## Hf2Pd (I4/mmm)
DFT (PBEsol) results
heat of formation: -0.53 eV per atom

## Cu2GaScO4 (P-3m1)
DFT (PBEsol) results
heat of formation: -1.90 eV per atom

## CdTiO2S (P4/mmm)
SevenNet-0 (machine-learned potential) results
heat of formation: -1.72 eV per atom

## YSc2N3 (P4/mmm)
SCAN results
remark: doubtful: it includes the strain energy of another functional's geometry
heat of formation: -2.09 eV per atom

## MgZnTe2 (Cm), Cm order with 54% unlike pairs
PET-OMat-S (machine-learned potential) results
heat of formation: -0.66 eV per atom

## HfNb2N3 (P4/mmm)
DFT (PBEsol) results
heat of formation: -1.47 eV per atom

## Re2AuGa (P4/mmm)
optB88-vdW results
remark: doubtful: it includes the strain energy of another functional's geometry
heat of formation: 0.57 eV per atom

## AlB3N3As (Pmm2)
r2SCAN+D3(BJ) results
remark: doubtful: it includes the strain energy of another functional's geometry
heat of formation: -0.29 eV per atom

## GaAlO3 (R3c)
SevenNet-0 (machine-learned potential) results
heat of formation: -2.45 eV per atom

## TaReS2Se2 (R3m)
PBE+D3(BJ) results
heat of formation: -0.64 eV per atom

## Nb3TaN4 (Pm-3m)
DFT (PBEsol) results
remark: doubtful: it includes the strain energy of another functional's geometry
heat of formation: -1.23 eV per atom

## WRu3O8 (R-3)
LAK results
remark: doubtful: it includes the strain energy of another functional's geometry
heat of formation: -1.48 eV per atom

## B1 lutetium monoselenide
r2SCAN meta-GGA results
remark: doubtful: it includes the strain energy of another functional's geometry
heat of formation: -1.81 eV per atom

## kappa-phase Hf9Mo4Ni
DFT (PBE) results
heat of formation: -0.19 eV per atom

## Nb2Mo3Co3 (Amm2)
DFT (PBE) results
heat of formation: 0.19 eV per atom

## LaIrGe3 (I4mm)
r2SCAN meta-GGA results
remark: doubtful: it includes the strain energy of another functional's geometry
heat of formation: -0.78 eV per atom

## WMoO6 (P4/mmm)
DFT (PBEsol) results
heat of formation: -2.02 eV per atom

## InGa3Sb2P6 (P-4m2)
DFT (PBEsol) results
heat of formation: 0.03 eV per atom

## BaPtSb (P-6m2)
DFT (PBEsol) results
heat of formation: -0.93 eV per atom

## Au2CuSn3 (P-3m1)
DFT (PBEsol) results
heat of formation: -0.18 eV per atom

## In2GaP3 (P3m1)
DFT-LDA results
remark: doubtful: it includes the strain energy of another functional's geometry
heat of formation: -0.25 eV per atom

## Hf5NbC3N3 (P3m1)
DFT (PBEsol) results
remark: doubtful: it includes the strain energy of another functional's geometry
heat of formation: -1.41 eV per atom

## CdHgZn2Te4 (Cm)
DFT (PBE) results
heat of formation: -0.37 eV per atom

## Cu2ZnTiSe4 (I-42m)
PET-MAD-S 1.6 (machine-learned potential) results
heat of formation: -0.72 eV per atom